1. interstitial F in a heterostructure of amorphous HfO2 between TiN(001) electrodes carrying 5.2 extra O per square nanometre, 2.5 Å from the outermost atomic plane of the electrode at interface 1, 8.6×10¹³ cm⁻²: LAK (remark: one site in one model) Bader electrons gained by the electrode from the defect -0.55, Bader charge of the F atom -0.81 e